1. VPdAsO (P4/nmm): r²SCAN formation energy -0.96 eV/atom
2. Ti3CrGa2C2 (P3m1): r²SCAN formation energy -0.66 eV/atom
3. KGa2PaBr8 (P2/m): r2SCAN+rVV10 formation energy -1.26 eV/atom
4. CsNpNbO6 (Imma): r2SCAN+U formation energy -2.88 eV/atom
5. C11H9NO2 (P-1): r2SCAN+rVV10 formation energy -0.15 eV/atom
6. Y4BiSb3 (Pm-3m): r2SCAN+rVV10 formation energy -1.33 eV/atom
7. SrCeS2F (P4/nmm): r²SCAN formation energy -2.91 eV/atom
8. BaPd2Si (Cmcm): r²SCAN formation energy -0.73 eV/atom
9. Cs2ScSe3 (Cmcm): r2SCAN+rVV10 formation energy -1.58 eV/atom
10. MnNi9Ga2 (P4/mmm): r²SCAN formation energy -0.25 eV/atom
11. SrLa3Ag4 (P4/mmm): r²SCAN formation energy -0.25 eV/atom
12. Mg6Rh5Bi (Immm): r²SCAN formation energy -0.42 eV/atom
13. Pd4Pt3Ga (C2/m): r²SCAN formation energy -0.21 eV/atom
14. CuRh3O6 (R3): r2SCAN+U formation energy -0.91 eV/atom
15. Cs2AgGeCl5 (Cmc21): r2SCAN+rVV10 formation energy -1.50 eV/atom
16. SrGeTeO6 (P312): r²SCAN formation energy -1.97 eV/atom
17. YScZn (I4mm): r²SCAN formation energy -0.23 eV/atom
18. LaAg4Sn (F-43m): r²SCAN formation energy -0.23 eV/atom
19. Na2Cu3(SeO3)4·4H2O (P21/c): r²SCAN formation energy -1.04 eV/atom
20. CsRb2SbBr6 (P21/c): r2SCAN+rVV10 formation energy -1.48 eV/atom
21. TiCo2B4 (Immm): r²SCAN formation energy -0.58 eV/atom
22. KNiIrF6 (Imma): r2SCAN+U formation energy -2.16 eV/atom
23. PdIrF6 (P-31c): r²SCAN formation energy -1.58 eV/atom
24. MgCr2O2(PO4)2 (P-1): r2SCAN+U formation energy -2.38 eV/atom
25. Cs4CdZnSn2 (C2/m): r²SCAN formation energy -0.28 eV/atom
26. ZrCu2Zn3 (P63/mmc): r²SCAN formation energy -0.20 eV/atom
27. PtCu7 (Fm-3m): r²SCAN formation energy -0.09 eV/atom
28. Ba4IrAuI2 (P2/m): r2SCAN+rVV10 formation energy -1.07 eV/atom
29. LiTlCa2Cl6 (R3): r2SCAN+rVV10 formation energy -2.31 eV/atom
30. SrMgIn2 (Cmcm): r²SCAN formation energy -0.42 eV/atom
31. Cu3Ga4Se8 (P-4): r²SCAN formation energy -0.57 eV/atom
32. Cu5Zn8 (I-43m): r²SCAN formation energy -0.13 eV/atom; vs measured: formation enthalpy -158 kJ/mol (298 K)